Simulation summary

Crystal  Symmetry  Functional  Magnetic moment per atom [μB/atom]
CaAl3C2N  P63/mmc  r²SCAN  0.00
Cs$_{8}$PbSn$_{7}$I$_{8}$O$_{48}$  P312  r²SCANh  0.00